wurtzite aluminium nitride in P6$_{3}$mc, nearest-neighbor $\mathrm{Zn_{Al}}$–$\mathrm{Mg_{Al}}$ pair, charge 0, spin 1, about Cs symmetry, nucleus: Al with 4 N at 1.88 to 1.93 Å, 4.94 Å from the atom with the most spin / r2SCAN on HSE06 geometries / aluminum-27 nuclear quadrupole coupling eQV_zz/h: 5.54 MHz / Voronoi spin population of the atom: 0.000 electrons